r2SCAN run on RbNdO2 (space group No. 166) finished: average partial charge on rubidium by Bader partitioning = 0.80 e, average partial charge on neodymium by Bader partitioning = 2.11 e, average partial charge on oxygen by Bader partitioning = -1.46 e
r2SCAN run on Ti2Ni2In (space group P42/mnm) finished: average partial charge on titanium by Bader partitioning = 1.36 e, average partial charge on nickel by Bader partitioning = -1.20 e, average partial charge on indium by Bader partitioning = -0.33 e
r2SCAN run on Sc6PdAl3 (space group No. 11) finished: average partial charge on scandium by Bader partitioning = 1.25 e, average partial charge on palladium by Bader partitioning = -2.32 e, average partial charge on aluminum by Bader partitioning = -1.73 e
r2SCAN run on AgHg2F6 (space group No. 136) finished: average partial charge on silver by Bader partitioning = 1.29 e, average partial charge on mercury by Bader partitioning = 1.36 e, average partial charge on fluorine by Bader partitioning = -0.67 e
r²SCAN+rVV10 run on K2BiAlTe4 (space group No. 121) finished: average partial charge on potassium by Bader partitioning = 0.80 e, average partial charge on bismuth by Bader partitioning = 0.74 e, average partial charge on aluminum by Bader partitioning = 1.96 e, average partial charge on tellurium by Bader partitioning = -1.08 e
r2SCAN run on RbSm3F10 (space group Fm-3m) finished: average partial charge on rubidium by Bader partitioning = 0.92 e, average partial charge on samarium by Bader partitioning = 2.40 e, average partial charge on fluorine by Bader partitioning = -0.81 e
r2SCAN run on NbMnFeGa (space group F-43m) finished: average partial charge on niobium by Bader partitioning = 0.60 e, average partial charge on manganese by Bader partitioning = 0.07 e, average partial charge on iron by Bader partitioning = -0.24 e, average partial charge on gallium by Bader partitioning = -0.43 e
r²SCAN+rVV10 run on K3As2Br6Cl3 (space group No. 164) finished: average partial charge on potassium by Bader partitioning = 0.89 e, average partial charge on arsenic by Bader partitioning = 1.13 e, average partial charge on bromine by Bader partitioning = -0.49 e, average partial charge on chlorine by Bader partitioning = -0.67 e